DFT results

At the HSEsol level, Al4 Au1 Cu1 Sc6 (#139) shows a density of states within about 0.4 eV of the Fermi energy of 0.418 states/eV per atom.